DFT results

FrTl$_{3}$I$_{4}$ (Cmmm), Pb substitutional on Tl (site 1 of 2), 1 in 12 | DFT-PBEsol | substitution energy E$_{sub}$ 1.33 eV
In2Al3N5 (C2) | DFT-HSE06 | calculated largest gap near E$_{F}$ 2.981 eV | calculated energy gap between occupied and unoccupied states 2.981 eV